DFT results

MACE-MPA-0 (machine-learned potential) gives CdZnSnO4 (space group Imma, no. 74) an atomic volume of 13.3 Å^3/atom.

PET-OMAD-S (machine-learned potential) predicts that LiCuInS3 (space group Imm2) has an atomic volume of 18.3 Å^3/atom.

PET-OMat-S+D3(BJ) (machine-learned potential) predicts that Ag2SnBr6 (space group Fm-3m, no. 225) has a ΔEf of -0.48 eV/atom.

AM05 predicts that C15 TaV2 (+2% [001] uniaxial strain) has an electronic DOS in a window of about ±0.2 eV centered on the Fermi energy of 1.492 states/eV per atom, a ΔE vs. the undeformed cell of 2.408 meV per atom and an axial stress under uniaxial loading (tensile positive) of 2.914 GPa.